According to transition-state theory on HSE06-D3(BJ)//r2SCAN+rVV10, bis(ethylcyclopentadienyl)ruthenium adsorbed on a full inhibitor layer of 1,3-diisopropylimidazol-2-ylidene (bound by IiPr + H* → C9H17N2*; 0.7 per nm²) on amorphous SiO2 with 4.1 OH per nm² (1.45 nm² cell) (remark: not checked against measurements; one patch of a glass that a learned potential made; the slab has a lower form; with estimated vibrations) has an Ea(molecular desorption, 250 °C) in the Arrhenius rate law of 0.84 eV, a log10 of the rate coefficient for molecular desorption in s⁻¹ at 150 °C of 8.2, a log10 of the rate coefficient for molecular desorption in s⁻¹ at 250 °C of 10.1 and a log10 of the rate coefficient for molecular desorption in s⁻¹ at 350 °C of 11.4. At the transition-state theory on optB88-vdW//r2SCAN+rVV10 level, MoO2Cl2 adsorbed on a full inhibitor layer of acetylacetone (enol) (bound by Hacac → C5H7O2* + ½ H2; 2.5 per nm²) on bare ruthenium(0001) (supercell area of 1.57 nm²) (remark: not checked against measurements; with estimated vibrations) shows an Ea(molecular desorption, 400 °C) in the Arrhenius rate law of 0.87 eV, a log10 of the rate coefficient for molecular desorption in s⁻¹ at 250 °C of 9.0, a log10 of the rate coefficient for molecular desorption in s⁻¹ at 400 °C of 10.9 and a log10 of the rate coefficient for molecular desorption in s⁻¹ at 550 °C of 12.1. According to transition-state theory on optB88-vdW//r2SCAN+rVV10, butanal adsorbed on bare Co(0001) (0.84 nm² cell) (remark: not checked against measurements) has an Ea(molecular desorption, 250 °C) in the Arrhenius rate law of 0.97 eV, a log10 of the rate coefficient for molecular desorption in s⁻¹ at 150 °C of 6.4, a log10 of the rate coefficient for molecular desorption in s⁻¹ at 250 °C of 8.6, a log10 of the rate coefficient for molecular desorption in s⁻¹ at 350 °C of 10.1 and a log10 of the rate coefficient for molecular desorption in s⁻¹ at 450 °C of 11.2. At the transition-state theory on ωB97M-V//r2SCAN+rVV10 level, tricarbonyl(trimethylenemethane)ruthenium adsorbed on a full inhibitor layer of butylphosphonic acid (bound by BuPO3H2 + OH* → PC4H10O3* + H2O; 3.3 per nm²), less one molecule per cell, on amorphous HfO₂ with 6.7×10¹⁴ OH/cm² (supercell area of 1.19 nm²) (remark: not checked against measurements; one patch of a glass that a learned potential made; with estimated vibrations) shows an Ea(molecular desorption, 250 °C) in the Arrhenius rate law of 0.76 eV, a log10 of the rate coefficient for molecular desorption in s⁻¹ at 150 °C of 8.4, a log10 of the rate coefficient for molecular desorption in s⁻¹ at 250 °C of 10.2 and a log10 of the rate coefficient for molecular desorption in s⁻¹ at 350 °C of 11.4. According to transition-state theory on r2SCAN+rVV10, MoO2Cl2 adsorbed on a full inhibitor layer of HCOOH (bound by HCOOH → CHO2* + ½ H2; 7.2 per nm²), less one molecule per cell, on bare molybdenum(110) (supercell area of 1.54 nm²) (remark: not checked against measurements; with estimated vibrations) has an Ea(molecular desorption, 400 °C) in the Arrhenius rate law of 2.12 eV, a log10 of the attempt frequency for molecular desorption in s⁻¹ at 400 °C of 18.2, a log10 of the rate coefficient for molecular desorption in s⁻¹ at 250 °C of -2.3, a log10 of the rate coefficient for molecular desorption in s⁻¹ at 400 °C of 2.3 and a log10 of the rate coefficient for molecular desorption in s⁻¹ at 550 °C of 5.2. At the transition-state theory on r2SCAN+rVV10 level, MoCl5 adsorbed on a full inhibitor layer of butanoic acid (bound by nPrCOOH → C4H7O* + O* + ½ H2; 4.0 per nm²), less one molecule per cell, on bare tungsten(110) (supercell area of 1.48 nm²) (remark: not checked against measurements; with estimated vibrations) shows an Ea(molecular desorption, 400 °C) in the Arrhenius rate law of 3.43 eV, a log10 of the attempt frequency for molecular desorption in s⁻¹ at 400 °C of 18.7, a log10 of the rate coefficient for molecular desorption in s⁻¹ at 250 °C of -14.4, a log10 of the rate coefficient for molecular desorption in s⁻¹ at 400 °C of -7.0 and a log10 of the rate coefficient for molecular desorption in s⁻¹ at 550 °C of -2.3. At the transition-state theory on HSE06-D3(BJ)//r2SCAN+rVV10 level, tetrakis(tert-butoxo)hafnium adsorbed on a full inhibitor layer of acetylacetone (enol) (bound by Hacac + NH2* → C5H7O2* + NH3; 3.4 per nm²), less one molecule per cell, on amorphous Si₃N₄ film surface with NH₂ and NH site densities of 4.3 and 4.3 nm⁻², respectively (supercell area of 1.16 nm²) (remark: not checked against measurements; crowded by its periodic images; one patch of a glass that a learned potential made; the slab has a lower form; with estimated vibrations) shows an Ea(molecular desorption, 250 °C) in the Arrhenius rate law of 1.31 eV, a log10 of the rate coefficient for molecular desorption in s⁻¹ at 150 °C of 8.3 and a log10 of the rate coefficient for molecular desorption in s⁻¹ at 250 °C of 11.3. At the transition-state theory on optB88-vdW//r2SCAN+rVV10 level, HfCl4 adsorbed on a full inhibitor layer of butylphosphonic acid (bound by BuPO3H2 + OH* → PC4H10O3* + H2O; 4.7 per nm²), less one molecule per cell, on amorphous Ta₂O₅ with 4.7×10¹⁴ OH/cm² (supercell area of 1.27 nm²) (remark: not checked against measurements; one patch of a glass that a learned potential made; the reference layer relaxed to a lower form; the slab has a lower form; with estimated vibrations) shows an Ea(molecular desorption, 250 °C) in the Arrhenius rate law of 1.65 eV, a log10 of the rate coefficient for molecular desorption in s⁻¹ at 150 °C of -2.2, a log10 of the rate coefficient for molecular desorption in s⁻¹ at 250 °C of 1.6 and a log10 of the rate coefficient for molecular desorption in s⁻¹ at 350 °C of 4.1. According to transition-state theory on rev-vdW-DF2//r2SCAN+rVV10, bis(dimethylamino)dimethylsilane adsorbed on disordered RuO₂/Ru(0001) with 3.8 OH nm⁻², a stand-in for ruthenium's native oxide (supercell area of 1.57 nm²) (remark: not checked against measurements; includes a change of the surface's moments; includes a rearrangement of the surface; its electronic state is in doubt; one patch of a glass that a learned potential made) has an Ea(molecular desorption, 250 °C) in the Arrhenius rate law of 1.17 eV, a log10 of the rate coefficient for molecular desorption in s⁻¹ at 150 °C of 6.3, a log10 of the rate coefficient for molecular desorption in s⁻¹ at 250 °C of 8.9, a log10 of the rate coefficient for molecular desorption in s⁻¹ at 350 °C of 10.7 and a log10 of the rate coefficient for molecular desorption in s⁻¹ at 450 °C of 12.0. At the transition-state theory on r2SCAN+rVV10 level, tricarbonyl(trimethylenemethane)ruthenium adsorbed on a full inhibitor layer of pyridine (bound by pyridine → C5H4N* + H*; 3.8 per nm²) on bare C54-TiSi2(001) (1.57 nm² cell) (remark: not checked against measurements; the slab has a lower form; with estimated vibrations) shows an Ea(molecular desorption, 250 °C) in the Arrhenius rate law of 0.58 eV, a log10 of the attempt frequency for molecular desorption in s⁻¹ at 250 °C of 17.6, a log10 of the rate coefficient for molecular desorption in s⁻¹ at 150 °C of 10.7, a log10 of the rate coefficient for molecular desorption in s⁻¹ at 250 °C of 12.0 and a log10 of the rate coefficient for molecular desorption in s⁻¹ at 350 °C of 12.9. At the transition-state theory on rev-vdW-DF2//r2SCAN+rVV10 level, Mo(C6H6)2 adsorbed on a full inhibitor layer of acetylacetone (enol) (bound by Hacac + OH* → C5H7O2* + H2O; 3.6 per nm²), less one molecule per cell, on amorphous Al₂O₃ with 7.2×10¹⁴ OH/cm² (supercell area of 1.11 nm²) (remark: not checked against measurements; a structure isn't fully relaxed; one patch of a glass that a learned potential made; the slab has a lower form; with estimated vibrations) shows an Ea(molecular desorption, 250 °C) in the Arrhenius rate law of 0.38 eV, a log10 of the rate coefficient for molecular desorption in s⁻¹ at 150 °C of 11.9 and a log10 of the rate coefficient for molecular desorption in s⁻¹ at 250 °C of 12.8. At the transition-state theory on optB88-vdW//r2SCAN+rVV10 level, bis(ethylcyclopentadienyl)ruthenium adsorbed on a full inhibitor layer of pyrrole (bound by pyrrole → C4H4N* + ½ H2; 4.0 per nm²) on bare copper(111) (supercell area of 1.48 nm²) (remark: not checked against measurements; with estimated vibrations) shows an Ea(molecular desorption, 250 °C) in the Arrhenius rate law of 1.13 eV, a log10 of the rate coefficient for molecular desorption in s⁻¹ at 150 °C of 4.7, a log10 of the rate coefficient for molecular desorption in s⁻¹ at 250 °C of 7.3 and a log10 of the rate coefficient for molecular desorption in s⁻¹ at 350 °C of 9.1. According to transition-state theory on r2SCAN+rVV10, bis(ethylcyclopentadienyl)ruthenium adsorbed on a full inhibitor layer of hexamethyldisilazane (bound by SiMe3(NHSiMe3) → Si2C6H18N* + ½ H2; 1.7 per nm²), less one molecule per cell, on clean TiN(100) (supercell area of 1.78 nm²) (remark: not checked against measurements; with estimated vibrations) has an Ea(molecular desorption, 250 °C) in the Arrhenius rate law of 1.22 eV, a log10 of the attempt frequency for molecular desorption in s⁻¹ at 250 °C of 18.2, a log10 of the rate coefficient for molecular desorption in s⁻¹ at 150 °C of 3.7, a log10 of the rate coefficient for molecular desorption in s⁻¹ at 250 °C of 6.5 and a log10 of the rate coefficient for molecular desorption in s⁻¹ at 350 °C of 8.4. According to transition-state theory on optB88-vdW//r2SCAN+rVV10, MoO2Cl2 adsorbed on a full inhibitor layer of ethanol (bound by EtOH + OH* → C2H5O* + H2O; 3.4 per nm²) on amorphous WO3 with 4.1 OH per nm² (a model of tungsten's native oxide) (1.46 nm² cell) (remark: not checked against measurements; one patch of a glass that a learned potential made; with estimated vibrations) has an Ea(molecular desorption, 400 °C) in the Arrhenius rate law of 0.79 eV, a log10 of the rate coefficient for molecular desorption in s⁻¹ at 250 °C of 9.5, a log10 of the rate coefficient for molecular desorption in s⁻¹ at 400 °C of 11.2 and a log10 of the rate coefficient for molecular desorption in s⁻¹ at 550 °C of 12.3. According to transition-state theory on rev-vdW-DF2//r2SCAN+rVV10, acetylacetone (enol) adsorbed on hydroxylated monoclinic ZrO₂(-111) facet bearing 4.5 bridging OH groups per square nanometer (supercell area of 1.33 nm²) (remark: not checked against measurements) has an Ea(molecular desorption, 250 °C) in the Arrhenius rate law of 0.91 eV, a log10 of the rate coefficient for molecular desorption in s⁻¹ at 150 °C of 7.6, a log10 of the rate coefficient for molecular desorption in s⁻¹ at 250 °C of 9.7, a log10 of the rate coefficient for molecular desorption in s⁻¹ at 350 °C of 11.1 and a log10 of the rate coefficient for molecular desorption in s⁻¹ at 450 °C of 12.0. According to transition-state theory on optB88-vdW//r2SCAN+rVV10, tetrakis(dimethylamido)hafnium adsorbed on a full inhibitor layer of ethanol (bound by EtOH + OH* → C2H5O* + H2O; 3.4 per nm²), less one molecule per cell, on amorphous MoO3 with 4.1 OH per nm² (a model of molybdenum's native oxide) (1.46 nm² cell) (remark: not checked against measurements; a structure isn't fully relaxed; one patch of a glass that a learned potential made; with estimated vibrations) has an Ea(molecular desorption, 250 °C) in the Arrhenius rate law of 2.19 eV, a log10 of the rate coefficient for molecular desorption in s⁻¹ at 150 °C of -5.7, a log10 of the rate coefficient for molecular desorption in s⁻¹ at 250 °C of -0.7 and a log10 of the rate coefficient for molecular desorption in s⁻¹ at 350 °C of 2.7. At the transition-state theory on optB88-vdW//r2SCAN+rVV10 level, HfCl4 adsorbed on a full inhibitor layer of butanethiol (bound by BuSH → C4H9S* + H*; 4.4 per nm²), less one molecule per cell, on bare NiSi(010), in the setting Pnma, whose b is the shortest axis (1.13 nm² cell) (remark: not checked against measurements; the reference layer relaxed to a lower form; the slab has a lower form; with estimated vibrations) shows an Ea(molecular desorption, 250 °C) in the Arrhenius rate law of 1.28 eV, a log10 of the rate coefficient for molecular desorption in s⁻¹ at 150 °C of 2.7, a log10 of the rate coefficient for molecular desorption in s⁻¹ at 250 °C of 5.6 and a log10 of the rate coefficient for molecular desorption in s⁻¹ at 350 °C of 7.6.